First-principles data

PET-OMat-S (machine-learned potential) predicts that WRuIr2 in I-4m2 has an elastic tensor component C44 of 262.5 GPa, a Voigt-Reuss-Hill Poisson ratio ν_VRH of 0.234, a longitudinal sound velocity vl (polycrystalline) of 5.582 km s⁻¹, a transverse acoustic velocity vT in polycrystalline form of 3.290 km s⁻¹ and a Debye temperature from elastic constants of 443.4 K. DFT (r2SCAN) predicts that LaAlPAs in R3m (cell parameters taken from TlAlPAs) has a calculated energy gap of 1.25 eV.